First-principles data

With HSE06 on r2SCAN geometries, we obtain for an O atom (bonded to 3 In and 1 Zn; to 2 In and 2 Zn without the defect; 3.17 Å from the defect) at an O vacancy (charge +2; the missing O was bonded to 3 In and 1 Zn; nearest metals In at 2.0 Å, Zn at 2.3 Å, In at 2.4 Å, In at 2.7 Å and In at 3.5 Å) in non-crystalline In-Zn oxide of metal composition In:Zn = 1:3 (remark: such values missed their lab check; a learned potential made the glass; includes a lasting rearrangement of the glass; the sign means little, as η is near 1) a nuclear quadrupole coupling constant C_Q of ¹⁷O of -3.26 MHz.
Calculations on an O atom (bonded to 2 Ga and 2 Zn; 3.62 Å from the defect) at interstitial H (charge +1; as a hydroxyl; nearest metals Zn at 2.3 Å, Zn at 2.5 Å, Ga at 2.6 Å, Zn at 2.8 Å and Ga at 2.9 Å) in non-crystalline Ga-Zn oxide of metal composition Ga:Zn = 1:2 with LAK on r2SCAN geometries (remark: such values missed their lab check; a learned potential made the glass; includes a lasting rearrangement of the glass) yield a nuclear quadrupole coupling constant C_Q of ¹⁷O of 2.53 MHz.
Calculations on an O atom (bonded to 3 Ga; 3.82 Å from the defect) at an O vacancy (charge 0; the missing O was bonded to 1 In and 2 Ga; nearest metals Ga at 1.3 Å, In at 1.9 Å, Ga at 2.0 Å, Zn at 3.3 Å and Ga at 3.4 Å) in amorphous In-Ga-Zn oxide (In:Ga:Zn = 1:4:1) with LAK on r2SCAN geometries (remark: such values missed their lab check; a learned potential made the glass) yield a nuclear quadrupole coupling constant C_Q of ¹⁷O of 4.42 MHz.
With HSE06 on r2SCAN geometries, we obtain for an O atom (bonded to 1 In and 2 Ga; 2.59 Å from the defect) at an O vacancy with one H 3.6 Å away (charge -1; as H on metal; the missing O was bonded to 1 In and 2 Ga; the metals nearest to the vacant site are In at 1.5 Å, Ga at 1.7 Å, In at 2.5 Å, Ga at 3.0 Å and Ga at 3.3 Å) in non-crystalline In-Ga oxide of metal composition In:Ga = 1:2 (remark: such values missed their lab check; a learned potential made the glass; metals trap two of the electrons, and in HSE06 such forms are almost never as stable as charge +1; the sign means little, as η is near 1) a nuclear quadrupole coupling constant C_Q of ¹⁷O of 4.04 MHz.
With LAK on r2SCAN geometries, we obtain for an O atom (bonded to 1 In and 2 Ga; to 2 In and 2 Ga without the defect; 1.73 Å from the defect) at interstitial H (charge +1; as a hydroxyl; nearest metals In at 2.4 Å, In at 2.6 Å, In at 2.7 Å, Ga at 2.8 Å and Ga at 2.8 Å) in amorphous In-Ga-Zn-O (In:Ga:Zn = 4:1:1) (remark: such values missed their lab check; a learned potential made the glass; includes a lasting rearrangement of the glass) a nuclear quadrupole coupling constant C_Q of ¹⁷O of 3.97 MHz.
With HSE06 on r2SCAN geometries, we obtain for an O atom (bonded to 3 Ga; 3.53 Å from the defect) at interstitial H (charge +1; as a hydroxyl; nearest metals Ga at 2.3 Å, Ga at 2.4 Å, Ga at 2.7 Å, Ga at 2.9 Å and Ga at 3.1 Å) in non-crystalline Ga-Zn oxide of metal composition Ga:Zn = 5:1 (remark: such values missed their lab check; a learned potential made the glass) a nuclear quadrupole coupling constant C_Q of ¹⁷O of 5.34 MHz.
Calculations on an O atom (bonded to 4 In at 2.07 to 2.24 Å) in non-crystalline In-Zn oxide of metal composition In:Zn = 5:1 (pristine, quenched model 7) with HSE06 on r2SCAN geometries (remark: such values missed their lab check; a learned potential made the glass; the sign means little, as η is near 1) yield a nuclear quadrupole coupling constant C_Q of ¹⁷O of -2.31 MHz.
Calculations on an O atom (bonded to 3 Zn; 3.92 Å from the defect) at interstitial H (charge -1; as a hydroxyl; nearest metals Zn at 2.4 Å, Ga at 2.6 Å, Zn at 2.6 Å, Ga at 2.7 Å and Zn at 2.8 Å) in amorphous In-Ga-Zn-O (In:Ga:Zn = 1:1:4) with LAK on r2SCAN geometries (remark: such values missed their lab check; a learned potential made the glass; the structure isn't a minimum in HSE06; it may ionize in a larger cell; metals trap two of the electrons, and in HSE06 such forms are almost never as stable as charge +1; includes a lasting rearrangement of the glass) yield a nuclear quadrupole coupling constant C_Q of ¹⁷O of 4.43 MHz.